Simulation summary

Al2 Sc1 (No. 227), suspended (111)-oriented film, 2.4 nm in thickness,, [10-1] transport at 300 K, 21 atomic layers, two Al-terminated surfaces with an as-cut outer Al–Sc interlayer distance of 1.64 Å by RPBE on rescaled r2SCAN geometries (remark: not checked against measurements) -> ballistic conductance per width 13.6 G₀/nm, ballistic conductance per cross-sectional area 0.435 ×10¹⁵ S/m², ratio to the bulk's ballistic conductance per area 0.816, ratio to the bulk's conductivity (at the same constant relaxation time) 0.634
wurtzite AlN with Zn on 25% of the cation sites and Ge on 25% of the cation sites, stress-free, one quasi-random Al24Zn12Ge12N48 cell, uniform polarization reversal through the layered hexagonal structure by HSE06 on r2SCAN+rVV10 geometries -> theoretical band gap (at the transition state) 1.9 eV